Computed values

Q: What does DFT (PBEsol) give for a neutral scandium self-interstitial ($\mathrm{Sc_{i}}$) in intermetallic Sc$_2$Sn$_3$Bi [No. 141] (24-atom cell, chemical potentials of the pure elements)?
A: The defect formation enthalpy ΔH$_f$ is 2.1 eV.

Task: estimate the vdW-DF3-opt1 result for Rb4Zn2PbSn [Amm2].
Answer: average electron effective mass 0.23 m0

Task: estimate the DFT (PBEsol) result for intermetallic Ti$_2$Ir$_5$Rh [No. 139].
Answer: DOS within ~0.4 eV of E$_F$ 0.755 states/eV per atom and enthalpy of mixing ΔH$_{mix}$ from the Pm-3m end members TiIr$_3$ and TiRh$_3$ -1.588 meV atom⁻¹

Task: estimate the HSE06+D3(BJ) result for HoSI [No. 59].
Answer: volume 32 A^3/atom

Q: What does hybrid DFT (HSE06) give for an antimony dopant on a lead site (SbPb) (next to 3 S and 3 Se) in Pb$_5$S$_2$Se$_2$Te [No. 8] (site fraction 1/15)?
A: The substitutional energy is 1.6 eV.

Task: estimate the DFT (r2SCAN) result for a (10-10) slab of intermetallic Ti$_4$Ir$_3$ (ca. 13 Å thick, outermost titanium exchanged for hafnium).
Answer: E$_{vac}$ − E$_F$ 3.5 eV

Q: What does rSCAN give for Cd substituting for Mg in MgTe [R-3m] (1 in 14) (remark: doubtful: it includes the strain energy of another functional's geometry)?
A: The substitutional energy is 1.1 eV.

Task: estimate the DFT (r2SCAN) result for a nickel dopant on a cobalt site (NiCo) (6-fold site) in intermetallic Ta$_6$Co$_7$ [No. 166] (site fraction 1/28).
Answer: lattice constant a 4.830 Å, c-axis lattice parameter 25.91 Å, mean distance between the dopant and its 6 nearest neighbours 2.409 Å and change in cell volume per atom 0.078 %